Calculated properties

When the chlorine–nitrogen complex (Cl_Se–N_Se) in zinc-blende ZnSe in F-43m, no. 216 (charge 0, atom: Cl with 4 Zn at 2.52 to 3.16 Å, part of the defect) is calculated with r2SCAN ΔSCF (remark: such values missed their lab check, which had only other elements), the Cl 2p core-level shift with respect to Cl_Se in the +1 charge state is -0.42 eV, the initial-state component of the Cl 2p XPS chemical shift, referenced to chlorine substituting for selenium in the +1 charge state is -0.48 eV and the final-state component of the Cl 2p CLS (vs. Cl_Se with q = +1) is 0.06 eV.

When the chlorine–scandium complex (Cl_O–Sc_Zr) in baddeleyite (ZrO2) (charge 0, on the O site with 3 Zr at 2.05 to 2.16 Å, atom: Cl with 1 Sc at 2.39 Å, 4 Zr at 2.43 to 3.30 Å and 8 O at 2.67 to 3.00 Å, part of the defect) is calculated with HSE06 ΔSCF on r2SCAN geometries (remark: such values missed their lab check, which had only other elements), the Cl 2p core-level shift with respect to Cl_O in the +1 charge state is -0.36 eV.